We ran AM05 on tetragonal TaPtSi<sub>2</sub> in P4/mmm and found that its V/N is 14.3 Å^3/atom.
When hexagonal InGaTe<sub>3</sub> in P6<sub>3</sub>/mmc is calculated with GGA-PBE (remark: without LO-TO splitting), the highest optical phonon frequency at Γ is 196 cm⁻¹.
We ran rVV10 on hexagonal ThRu<sub>3</sub>Si<sub>2</sub> in P6/mmm (remark: doubtful: it includes the strain energy of another functional's geometry) and found that its E<sub>form</sub> is -0.63 eV/atom.
When rhombohedral NaLuS<sub>2</sub> (sodium lutetium sulfide) in R-3m (+4.5% [1-100] uniaxial strain, lateral dimensions fixed) is calculated with HSE06@PBE, the calculated minimum vertical band gap is 4.393 eV.
We ran HSE06@PBE on orthorhombic Mg<sub>2</sub>Hg<sub>2</sub>OF<sub>6</sub> in Pmmn and found that its calculated energy gap is 3.63 eV.
We ran revTPSS on Ni2OSI2 in Pmm2 (remark: doubtful: it includes the strain energy of another functional's geometry) and found that its E<sub>form</sub> is -0.21 eV/atom.
We ran MACE-MPA-0 (machine-learned potential) on monoclinic Fe<sub>3</sub>IrPt<sub>3</sub>Ni in P2/m and found that its V/N is 13.9 Å^3/atom.
When rhombohedral Sc<sub>2</sub>InBN<sub>4</sub> in R-3m is calculated with PET-OMAD-S (machine-learned potential), the V/N is 10.1 Å^3/atom.